Calculated properties

| formula | symmetry | case | functional | remark | result | measured |
|---|---|---|---|---|---|---|
| Hf<sub>2</sub>TiSi<sub>2</sub> | P4/mbm | (201) face | r²SCAN | - | work function φ 4.2 eV | - |
| Hf<sub>4</sub>ZnC<sub>3</sub>Br | P2<sub>1</sub>/m | (001) face | r²SCAN | - | surface energy per unit area 0.8 J/m² | - |
| LiZnTi<sub>4</sub>O<sub>8</sub> | F-43m | (310) face | r²SCAN | - | work function φ 3.1 eV | - |
| Cs4Rb2MgV2PoO8 | P-3m1 | - | r²SCAN | - | theoretical E<sub>g</sub>^dir 2.23 eV | - |
| KTa<sub>2</sub>S<sub>4</sub> | Pmmn | (010) face | r²SCAN | - | surface energy per unit area 0.4 J/m² | - |
| CaHf<sub>3</sub>O<sub>7</sub> | R-3m | - | r²SCAN | - | atomic volume 12 Å^3/atom | - |
| Cu2BeGeTe4 | I-4 | - | HSEsol | - | E<sub>f</sub> -0.3 eV atom⁻¹ | - |
| ThNiRhGa<sub>2</sub> | P4/nmm | (112) face | r²SCAN | on (112), C next to Th, H to Rh and Th | energy barrier for dissociating gaseous CH<sub>4</sub> on the surface (r²SCAN) 0.66 eV; r2SCAN E<sub>act</sub> for CH<sub>4</sub>_ads dissociation 0.94 eV; energy of the CH<sub>4</sub> dissociation transition state with the r2SCAN functional 0.66 eV; DFT-r2SCAN energy of side-by-side CH<sub>4</sub> dissociation products -0.10 eV | - |
| CuBe<sub>2</sub>GaS<sub>4</sub> | I-4 | substitutional P impurity at the S site | the study of a defect (r2SCAN, along one configuration coordinate) | - | room-temperature spectral width of the acceptor emission 0.29 eV; Huang-Rhys factor of the defect 4.1 | - |
| CaNb2O6 | Pnma | interstitial H | the study of a defect (r2SCAN, against HSE06's band edges, with one trapped carrier's self-interaction removed) | - | E<sub>f</sub>(defect) at E<sub>F</sub> = (E<sub>V</sub> + E<sub>C</sub>)/2 for the most favorable chemical potentials -0.65 eV | - |
| CsBeSi<sub>3</sub>P<sub>5</sub> | C2/c | - | r2SCAN+rVV10 | - | mean surface energy of the equilibrium morphology 0.64 J/m²; relative area of the most exposed facet family in the Wulff construction 57 %; Wulff shape flatness 2.56; elongation ratio of the Wulff shape 1.03; degree of sphericity of the equilibrium crystal habit 0.77; formation energy of a 5 nm nanoparticle -0.322 eV atom⁻¹ | - |
| LiHg2AlO4 | Pma2 | - | HSE | - | theoretical E<sub>g</sub>^dir 3.30 eV | - |
| AuAl | P4/nmm | - | r²SCAN | - | E<sub>f</sub> -0.4 eV atom⁻¹ | AuAl (phase not stated): formation enthalpy -77.4 kJ/mol (assumed ordered) |
| Ca<sub>2</sub>YO<sub>3</sub> | I4/mmm | - | r2SCAN+rVV10 | - | atomic volume 14 Å^3/atom | - |
| NiPt4Te8 | P3m1 | - | r2SCAN+rVV10 | - | crystal density 10.09 g cm⁻³; cohesive energy 4.12 eV atom⁻¹; Fermi-level density of states 0.424 per eV per atom | - |
| Ta<sub>2</sub>NiRu | Cmcm | (112) face | r²SCAN | - | work function φ 4.1 eV | - |